When a C atom (in C5HF6O2; bonded to O and 2 C; one of 2 alike) of reacted hexafluoroacetylacetone (enol) (split into C5HF6O2 (on In) and H (on O)) on hydroxylated bixbyite In<sub>2</sub>O<sub>3</sub>(111) surface with 3.4 bridging OH groups per nm² (coverage 0.56 per nm²) is calculated with PBEsol ΔSCF on r²SCAN+rVV10 geometries (remark: not checked against measurements; other products may be lower; less sure, as electrons probably drifted into a level that the hole pulls down), the core-level C 1s binding-energy shift (relative to C bonded to O and 2 C in gaseous Hhfac, a mean over 2 such atoms) is -2.66 eV.
We ran HSE06 on interstitial C in Bi3SbTe6 (space group R-3m) (an ordered alloy, with the pure elements as reservoirs) (remark: a lower state may be missing; not checked against measurements) and found that its defect formation enthalpy with the Fermi energy at midgap is 4.22 eV, its stable charge state q at midgap E<sub>F</sub> is -2 e, its defect formation energy ΔH<sub>D</sub>,q (q = +4, E<sub>F</sub> = E<sub>V</sub>) is 3.52 eV, its defect formation energy ΔH<sub>D</sub>,q (q = +1, E<sub>F</sub> = E<sub>V</sub>) is 4.20 eV and its defect formation energy ΔH<sub>D</sub>,q (q = -2, E<sub>F</sub> = E<sub>V</sub>) is 4.94 eV.
We ran optB88-vdW//rev-vdW-DF2 on B(ads) on Ir(100) (remark: the same calculation in rev-vdW-DF2 missed its lab check) and found that its E<sub>f</sub> (vs. BH<sub>3</sub>(g), H<sub>2</sub>(g)) is -2.25 eV.
When the gas-phase dissociative electron attachment e⁻ + Y(NH2)(NEtMe)2 → Y(NH2)(NEtMe)⁻ + NEtMe is calculated with ωB97M-V//ωB97X-D3(BJ) (remark: not checked against measurements), the thermochemical threshold at 0 K is 2.86 eV.